Calculated properties

[optB88-vdW//rev-vdW-DF2] atomic F adsorbed on N-terminated ε-TaN(10-11) (remark: the same calculation in rev-vdW-DF2 missed its lab check): adsorption energy (negative if bound) = -6.28 eV, formation energy (against HF(g) and H2(g)) = -2.48 eV
[r2SCAN+rVV10] amorphous SiO2 with 4.1 OH per nm², reaction O-H* + SiH3(NSi2H6) → O-SiH2(NSi2H6)* + H2 (first ligand exchange), 1.45 nm² cell (remark: one patch of a glass that a learned potential made): H-H distance at the transition state (a bond that the reaction forms) = 1.21 Å, Si-O distance at the transition state (a bond that the reaction forms) = 1.80 Å, H-O distance at the transition state (a bond that the reaction forms) = 1.12 Å, O-H distance at the transition state (a bond that the reaction breaks, shorter of two) = 1.07 Å, O-H distance at the transition state (a bond that the reaction breaks, longer of two) = 1.27 Å, Si-H distance at the transition state (a bond that the reaction breaks) = 1.69 Å
[r2SCAN + T-matrix and Boltzmann transport] 4H-carborundum, In atom occupying a C lattice site, 4H polytype, hexagonal (h) C site, charge -1, no free-carrier scattering, 1e20 defects/cm³ (remark: this method missed its lab check on dopants that give free carriers): mean phonon-defect scattering rate from the mass change alone (2 THz) = 1.2 ns⁻¹, mean phonon-defect scattering rate from the mass change alone (3 THz) = 9.6 ns⁻¹, mean phonon-defect scattering rate from the mass change alone (4 THz) = 67 ns⁻¹, mean phonon-defect scattering rate from the mass change alone (6 THz) = 330 ns⁻¹, mean phonon-defect scattering rate from the mass change alone (8 THz) = 81 ns⁻¹, mean phonon-defect scattering rate from the mass change alone (12 THz) = 75 ns⁻¹
[HSE06 on r2SCAN+rVV10 geometries] ZrO2 (polar orthorhombic Pca2₁) doped with Sc on 6.25% of the cation sublattice and charge-balanced by vacancies on 1.56% of O sites, clamped to the polar phase's (111) plane at -1% biaxial strain, in its own lowest orientation, one quasi-random Zr30Sc2O63 cell (remark: not checked against measurements): highest filled level relative to the polar Pca21 film's (aligned at the anions) = 0.00 eV, lowest empty level relative to the polar Pca21 film's (aligned at the anions) = 0.00 eV